Computed values

PO2 (Pmn21, No. 31) by r2SCAN+rVV10 -> calculated direct band gap 5.49 eV